r2SCAN+rVV10 predicts that a film of P3_121 bismuth phosphate (10-10) on Fm-3m zirconia (111) has a work of separation of 1.28 J/m² and an interface dipole of 0.55 eV.
r2SCAN gives the amorphous Sn0.1Ti0.9O2/3C-SiC insulator-semiconductor interface (remark: a learned potential made the glass; this method failed its lab check) an insulator density of 3.567 g/cm³ and an insulator's optical permittivity of 4.517.
r2SCAN with HSE06 band edges predicts that interstitial H in BaMgO2 (space group Cmcm) (in the growth that favours it most) has a formation energy with Fermi level in mid gap of 0.69 eV.
r2SCAN with HSE06 band edges predicts that Nb on Zr's site in Ca3ZrSi2O9 (space group P21/c) has a transition level above valence band (+1/0) of 4.14 eV, a transition level below conduction band (+1/0) of 2.20 eV, a transition level above valence band (0/-1) of 5.29 eV, a transition level below conduction band (0/-1) of 1.04 eV, a transition level above valence band (-1/-2) of 6.17 eV and a transition level below conduction band (-1/-2) of 0.17 eV.
r2SCAN gives IrPt4Zn5 (space group P4/mmm, #123) a field gradient Vzz (Ir) of 11.7 ×10²¹ V/m², a field gradient's asymmetry (Ir) of 0.00, a quadrupole coupling size (Ir) of 231 MHz and a highest NQR line (Ir) of 116 MHz.
r2SCAN + SOC predicts that holes in La4Ga2O9 (space group P21/c) (remark: The holes are so heavy that they may hop rather than move in bands, which the calculation assumes) has a highest power factor over relaxation time (300 K) of 3.6 ×10¹⁰ W/(m K² s), a highest power factor over relaxation time (600 K) of 4.3 ×10¹⁰ W/(m K² s) and a highest power factor over relaxation time (900 K) of 4.1 ×10¹⁰ W/(m K² s).
HSE06 predicts that copper in an interstitial position (Cu_i) in a-La–Si–O (18.2 at.% La, 18.2 at.% Si and 63.6 at.% O) (site-to-site average) (remark: this method missed its lab check; a learned potential made the glass) has a vertical level above valence band (charge -1 to 0) of 2.28 eV and a vertical level below conduction band (charge -1 to 0) of 3.56 eV.
r2SCAN with HSE06 band edges gives a Cu3Se2/germanium (111) stack (remark: this method failed its lab check) an electron barrier of 0.32 eV and a hole barrier of 0.34 eV.
HSE06 + SOC predicts that AsTeY (space group Pnma, #62) has a undoped conductivity over relaxation time (c, 300 K) of 41 ×10¹⁸ per Ω m s, a undoped conductivity over relaxation time (c, 600 K) of 44 ×10¹⁸ per Ω m s and a undoped conductivity over relaxation time (c, 900 K) of 50 ×10¹⁸ per Ω m s.
GW (G0W0 from r2SCAN) predicts that Hf2NiRuSb2 (space group I-42d) has a calculated band gap of 0.7 eV.
r2SCAN+U+rVV10 gives Cl2I2NiTl2 (space group Fmmm, #69) an electrons per atom (filled shells, Tl 6s) of 2.0, a band centre from the valence band top (filled shells, Tl 6s) of -3.91 eV, an electrons per atom (filled shells, Tl 6p) of 0.9, an electrons per atom (filled shells, Ni 3d) of 8.3, a band centre from the valence band top (filled shells, Ni 3d) of -4.64 eV and an electrons per atom (filled shells, I 5p) of 5.3.
r2SCAN gives α-quartz GeO2 (space group P3_121, #152) a rms displacement along one axis at 0 K (Ge) of 0.037 Å and a rms displacement along one axis at 0 K (O) of 0.061 Å.
r2SCAN gives Pd9Ta2V (space group P4/mmm, #123) a mean Bader charge (Ta) of 1.60 e, a mean Bader charge (V) of 1.15 e and a mean Bader charge (Pd) of -0.48 e.
r2SCAN gives Cs2Mn3Te4 (space group Ibam) a Neel temperature of 175 K, a mean field temperature of 676 K, a magnon bandwidth of 81 meV, a fastest magnon speed of 12 km/s and a slowest magnon speed of 1.8 km/s.
r2SCAN predicts that GaSm3 (space group Pm-3m, #221) has a formation energy of -0.3 eV per atom.
r2SCAN gives LaAu2Ga2Sn (space group P-3m1) a quadrupole coupling size (Au) of 175 MHz and a highest NQR line (Au) of 87.6 MHz.
GW (G0W0 from r2SCAN) predicts that Cu2S (space group P4_32_12, #96) has a calculated least direct gap of 1.58 eV, a calculated band gap with spin-orbit coupling of 1.41 eV and a calculated least direct gap with spin-orbit coupling of 1.57 eV. As measured, Cu2S (chalcocite, P21/c) has a band gap of 1.2 eV (direct). As measured, Cu2S (γ (chalcocite), P21/c) has a smallest direct gap of 1.83 eV (film, 300 K, transmission and reflection).
HSE06 + SOC gives valence-band holes in ordered Sn0.5Ge0.5Te (space group Pnma, #62) a highest power factor over relaxation time (300 K) of 7.6 ×10¹⁰ W/(m K² s), a highest power factor over relaxation time (600 K) of 17 ×10¹⁰ W/(m K² s) and a highest power factor over relaxation time (900 K) of 26 ×10¹⁰ W/(m K² s).
r2SCAN + SOC predicts that MnFe4SiB2 (space group I4/mcm) has an orbital moments (spins along c, Mn) of 0.021 μB, an orbital moments (spins along c, Fe) of 0.046 μB, an orbital moments (spins along c, Si) of -0.002 μB, an orbital moments (spins along a, Mn) of 0.017 μB, an orbital moments (spins along a, Fe) of 0.043 μB and an orbital moments (spins along a, Si) of -0.001 μB.
r2SCAN+rVV10 shifted to the HSE06 gap gives Cs2NpO2Se2 (space group C2/m, #12) a direct absorption at 589 nm of 9.6 per μm.
HSE06 + SOC predicts that holes in ZnSiP (space group C2/m) has a Seebeck coefficient at 900 K (doping 1e+18 per cm³) of -16 μV/K.
r2SCAN predicts that AuCrSe3Sn (space group Cmcm, #63) has a field gradient Vzz (Au) of -35.8 ×10²¹ V/m², a field gradient's asymmetry (Au) of 0.07, a quadrupole coupling size (Au) of 473 MHz and a highest NQR line (Au) of 237 MHz.
r2SCAN predicts that Sc5Sn6Ti5 (space group Amm2, #38) has a mean field temperature of 277 K and a Curie Weiss temperature of 271 K.
r2SCAN+rVV10 predicts that a film of P6_3/mmc Zr2InN (0001) on I-42d silica (101) has an interface dipole of 0.27 eV.
r2SCAN + SOC predicts that CrPd9Zn2 (space group P4/mmm, #123) has a magnetic anisotropy constant of -0.25 MJ/m³ and a magnetic anisotropy energy of -0.27 meV per magnetic atom.
r2SCAN gives AlScY2 (space group P4mm, #99) a states at the Fermi level per eV per atom of its element (Y 4d) of 0.80, a states at the Fermi level per eV per atom of its element (Sc 3d) of 0.66 and a states at the Fermi level per eV per atom of its element (Al 3p) of 0.28.
r2SCAN gives Sc2(CN2)3 (space group R-3c) (at 300 K) a lattice thermal conductivity of 8.6 W/(m K), an isotopically pure lattice thermal conductivity of 8.6 W/(m K), a lattice thermal conductivity in 100 nm grains of 5.8 W/(m K), a lattice thermal diffusivity of 4.4 mm²/s and a heat capacity weighted anharmonic linewidth percent of frequency of 1.4.
r2SCAN + SOC predicts that CaFe2O4 (space group Cmcm, #63) has a magnetic anisotropy constant of 0.0044 MJ/m³ and a magnetic anisotropy energy of 0.0010 meV per magnetic atom.
r2SCAN predicts that MnTi (space group Fd-3m, #227) has a site moments (Ti) of -1.23 μB and a site moments (Mn) of 3.81 μB.
r2SCAN+rVV10 predicts that a film of Pnnm platinum digermanide (101) on Fm-3m cobalt disilicide (111) (remark: the work of separation and contact potential missed their lab checks) has a contact potential of -0.63 eV.
HSE06 + SOC predicts that Cu2GeS2Se2Zn (space group Fmm2, #42) has a undoped conductivity over relaxation time (600 K) of 6.1e-05 ×10¹⁸ per Ω m s and a undoped conductivity over relaxation time (900 K) of 0.0047 ×10¹⁸ per Ω m s.
r2SCAN with HSE06 band edges predicts that O vacancy in LiNbO2 (space group P63/mmc) has a transition level below conduction band (0/-1) of 0.62 eV and a transition level below conduction band (-1/-2) of 0.13 eV.